Calculated properties

With DFT-LDA, we obtain for Ba2SiO4 (dibarium silicate) (space group P2_1/m) (-1.2% isotropic strain within the (100) plane) (remark: doubtful) a hole mass (harmonic mean over directions) of 4.548 m_e.
Calculations on NiPt2Cu4 (space group R3m) with EAM (force field) (remark: without LO-TO splitting) yield a top optical phonon of 272 cm⁻¹.
Calculations on a nanosheet of Sb4S3Se3 with r2SCAN meta-GGA (remark: doubtful) yield an electron affinity of 4.36 eV.
With DFT-LDA, we obtain for Ta2Mo3 (space group C2/m) a calculated band gap of 0.00 eV.
Calculations on Au2GaSn2 (space group Cmc21) with r2SCAN+SOC yield a volume of 23.9 Å³ per atom.
With r2SCAN meta-GGA, we obtain for CrPd3 (space group I4/mmm) (external pressure of 10 GPa) a change in volume of -5.170 %.
With PET-MAD-S 1.6 (machine-learned potential), we obtain for Pb4SrTe5 (space group R-3m) a shear modulus (Hill average) of 20.90 GPa, a Young's modulus (Hill average) of 53.06 GPa, an elastic constant C11 of 65.24 GPa, an elastic constant C12 of 19.49 GPa, an elastic constant C13 of 30.73 GPa and an elastic constant C33 of 53.13 GPa.
Calculations on Ga4Al4Se7S (space group P3m1) with r2SCAN+D3(BJ) yield a mean electron mass of 0.53 electron masses.
With HSE06 hybrid DFT, we obtain for Mg4Ge3Se5Te2 (space group R3m) a volume of 22.7 Å³ per atom.
Calculations on Ga4P3As (space group I-42m) (constrained to the Ga4P3Sb lattice) with r2SCAN meta-GGA yield an onset of strong absorption (10 per μm) of 2.486 eV, a reflectance at 589 nm of 34.42 %, a refractive index at 589 nm of 3.826, an extinction coefficient at 589 nm of 0.215, a refractive index at 193 nm of 1.433 and an extinction coefficient at 193 nm of 2.800.
With DFT-LDA, we obtain for TiFeIrZn (space group F-43m) (FM configuration) a net moment of 0.17 μB per atom.
With r2SCAN+D3(BJ), we obtain for TeAs2 (space group P-3m1) an energy of formation of 0.05 eV per atom.
Calculations on ZrTi4N5 (space group I4/mmm) with DFT (PBEsol) yield a volume of 9.9 Å³ per atom.
Calculations on Na2SrMnP2O8 (space group P-3m1) with r2SCAN meta-GGA yield a mean electron mass of 0.88 electron masses.
Calculations on Y3In3Se2S4 (space group P1) with SOGGA yield a calculated band gap of 0.41 eV.
With HSE06+BSE, we obtain for BiF3 (bismuth(III) fluoride) (space group P6_3/mmc) (external pressure of 10 GPa) a binding energy of the lowest direct exciton of 0.787 eV, an energy of the lowest bright exciton of 6.279 eV, an onset of strong absorption (10 per μm) of 6.053 eV, a reflectance at 589 nm of 12.31 % and a refractive index at 589 nm of 2.081. Experiment gives BiF3 (phase not stated) at ambient pressure a refractive index of 1.74 (at 589 nm).